{"compound": "β-Ga2O3", "space_group": "C2/m", "system": "Cr on Ga's site, charge +1, spin 1, on the Ga site with 6 O at a mean 2.00 Å, about Cs symmetry, nucleus: Ga with 6 O at 1.93 to 2.10 Å, 3.06 Å from the atom with the most spin, mean of 2 alike", "method": "PBEsol on HSE06 geometries", "⁶⁹Ga quadrupole coupling constant [MHz]": 15.6, "integrated spin magnetization in the atom's Voronoi volume [electrons]": 0.008}
{"compound": "gallium nitride", "system": "Fᵢ-P(N) complex, charge 0, spin 1/2, about Cs symmetry, nucleus: Ga with 3 N at 1.91 to 1.93 Å and 1 P at 2.27 Å, 2.27 Å from the atom with the most spin", "method": "HSE06 hybrid DFT", "remark": "this charge is never the stable one", "⁶⁹Ga quadrupole coupling constant [MHz]": 36.0, "η": 0.19, "integrated spin magnetization in the atom's Voronoi volume [electrons]": 0.121, "s contribution to the site's PAW-sphere spin magnetisation [electrons]": 0.008, "p-projected spin magnetization within the atom's PAW sphere [electrons]": 0.077, "d-orbital spin population in the atom's PAW sphere [electrons]": 0.021}
{"compound": "monoclinic IGZO", "space_group": "P2/m, monoclinic", "system": "Zn(Ga) defect, Ga and Zn ordered in rows, charge +1, spin 1, about Cs symmetry, nucleus: Ga with 5 O at 1.85 to 2.15 Å, 1.93 Å from the atom with the most spin, mean of 2 alike", "method": "HSE06 hybrid DFT", "remark": "the sign means little, as η is near 1", "⁶⁹Ga quadrupole coupling constant [MHz]": 18.3, "η": 0.97}